DFT results

When Zn₂InAsSe₂ [Imm2, No. 44] is calculated with r²SCAN+rVV10, the ΔE vs. competing phases is 40 meV per atom.